Calculated properties

When α-AuSe (No. 12) is calculated with optB86b-vdW, the net moment is 0.0 μB/atom. We ran r²SCAN+U+rVV10 on CrNbO5 (No. 5) and found that its volume is 12 Å³/atom. We ran r2SCAN meta-GGA on OZn2 (No. 186) and found that its energy of formation is -0.9 eV/atom. When PtRh2Se5 (No. 2) is calculated with r²SCAN+rVV10, the volume is 20 Å³/atom.